Computed values

According to r²SCAN+rVV10, a free-standing (110) film of 6 cation layers cut from rutile (P42/mnm) GeO2 (2×1 cell, bare, doped with 2 Sc for Ge and 1 O vacancy per 36 Å² cell, dopants in the second cation layer) (remark: not checked against measurements) has a mean effective coordination number of Sc of 5.7, a mean bond length of Sc of 2.024 Å, a mean Bader charge of Sc of 2.12 e, a shortest distance from Sc to Sc of 3.41 Å, a shortest distance from Sc to O vacancy of 3.33 Å and a mean change in the bond vectors far from the dopants of 0.01 Å.